Simulation summary

- the Σ41 (540)[001] symmetric tilt grain boundary in CsCl-type RhAl: LAK + Landauer transport (remark: the same calculation in r2SCAN missed its lab check on pure metals' clean boundaries; a lower structure may exist) specific resistance 1.66 fΩ m², mean electron reflection probability 40.1 %, Landauer conductance per area 0.2419 ×10¹⁵ S/m²
- bcc W(110) / Ir2Si-terminated MnP-type IrSi(101) junction, listed bottom to top, 15:4 surface-cell match, strain ≤ 2.4%, close-packed rows parallel: r2SCAN + Landauer transport (remark: this method missed its lab check on sharp joins of pure metals; an idealized interface; may not be converged; a lower structure may exist) specific resistance 4.97 fΩ m², mean electron reflection probability (incident from the lower W) 83.6 %, mean electron reflection probability (incident from the upper IrSi) 45.2 %, Landauer conductance per area 0.1296 ×10¹⁵ S/m²
- the Σ3 (55-1)/(117)[1-10] asymmetric tilt grain boundary in bcc Mo: r2SCAN + Landauer transport (remark: this method missed its lab check; may not be converged) specific resistance 0.909 fΩ m², mean electron reflection probability (incident from the (55-1) grain) 51.0 %, mean electron reflection probability (incident from the (117) grain) 53.5 %, Landauer conductance per area 0.5749 ×10¹⁵ S/m²
- (-1 1 0)//(0 0 -1) asymmetric tilt boundary between CsCl-type RuAl grains misoriented by 90.0° about [110]: r2SCAN + Landauer transport (remark: this method missed its lab check on pure metals' clean boundaries; without spin, though a magnetic state lies lower) specific resistance 1.93 fΩ m², mean electron reflection probability (incident from the (-1 1 0) grain) 72.8 %, mean electron reflection probability (incident from the (0 0 -1) grain) 70.5 %, Landauer conductance per area 0.3721 ×10¹⁵ S/m²